| compound | system | functional | outward normal displacement of Si at t = 5.57 fs [Å] | outward normal displacement of Si at t = 11.74 fs [Å] | outward normal displacement of Si at t = 17.58 fs [Å] | outward normal displacement of Si at t = 25.47 fs [Å] | outward normal displacement of Si at t = 34.33 fs [Å] | outward normal displacement of Si at t = 44.18 fs [Å] |
|---|---|---|---|---|---|---|---|---|
| OH/H co-terminated Si(100)-(2×1), one of each per dimer, OH aligned on one side of the row | recoil ejection of Si from the surface, kick along the outward normal to the Si atom, which has 4 Si-Si bonds to the surface and lies 3.26 Å below the highest atom, 1.18 nm² cell at 0 K, one trajectory after a recoil of 14.11 eV | r2SCAN molecular dynamics | 0.54 | 1.07 | 1.51 | 2.03 | 2.54 | 3.06 |